{"formula": "CdSnAsP", "sg": "I212121", "xc": "HSE06+SOC", "600 K thermoelectric power (TEP) without doping [μV/K]": -464, "900 K thermoelectric power (TEP) without doping [μV/K]": -293}
{"formula": "Sb2SeS2", "sg": "Pnma, No. 62", "case": "electron carriers", "xc": "r2SCAN+SOC", "remark": "The undoped crystal's own electrons and holes change the coefficient by 10 μV/K or more up to 10¹⁸ per cm³ at 600 K and up to 10¹⁹ at 900 K, and the second set's often at heavier doping and lower temperature too. Those values hang on the gap, and on giving electrons and holes the same relaxation time. r2SCAN usually makes a gap too narrow. HSE06 gives these bands a gap of 0.73 eV", "thermopower S with 1e+18 carriers/cm³ at 900 K [μV/K]": -130, "thermopower S with 1e+19 carriers/cm³ at 900 K [μV/K]": -383, "thermopower S with 1e+20 carriers/cm³ at 900 K [μV/K]": -296, "thermopower S with 1e+21 carriers/cm³ at 900 K [μV/K]": -100}
{"formula": "Ba3SrS4", "sg": "Cmmm, No. 65", "xc": "r2SCAN and r2SCAN+rVV10", "low-frequency dielectric constant": 12.3}
{"formula": "Sm3SbO3", "sg": "C2/m, No. 12", "case": "600 K", "xc": "r2SCAN", "cutoff frequency for 50% of the phonon heat transport [cm⁻¹]": 46, "cutoff frequency for 90% of the phonon heat transport [cm⁻¹]": 138}
{"formula": "MnTiTeO6", "sg": "P-31c, No. 163", "case": "600 K", "xc": "r2SCAN+U", "phonon frequency below which 50% of the heat is carried for a grain size of 100 nm [cm⁻¹]": 82, "phonon frequency below which 90% of the heat is carried for a grain size of 100 nm [cm⁻¹]": 311}
{"formula": "Ba7Ge(BO3)6", "sg": "R-3", "xc": "r2SCAN", "high-frequency edge of the phonon DOS [cm⁻¹]": 1342, "highest Γ-point LO phonon wavenumber [cm⁻¹]": 1342, "average phonon frequency [cm⁻¹]": 451, "equivalent Debye temperature for the first phonon frequency moment [K]": 866, "widest phononic band gap [cm⁻¹]": 186, "phonon zero-point energy EZP [meV per atom]": 83.9}
{"formula": "ZnPdPt2O6", "sg": "Cmmm", "case": "holes", "xc": "HSE06+SOC", "thermopower S with 1e+18 carriers/cm³ at 600 K [μV/K]": 717, "thermopower S with 1e+19 carriers/cm³ at 600 K [μV/K]": 518, "thermopower S with 1e+20 carriers/cm³ at 600 K [μV/K]": 321, "thermopower S with 1e+21 carriers/cm³ at 600 K [μV/K]": 125}
{"formula": "NdZn5", "sg": "P6/mmm", "xc": "r2SCAN", "Nd root mean square displacement (1D RMSD) at 0 K [Å]": 0.037, "Zn root mean square displacement (1D RMSD) at 0 K [Å]": 0.047}